Zn2AgAu2Sr (P-3m1, no. 164) by DFT (PBEsol) → bulk modulus K 72 GPa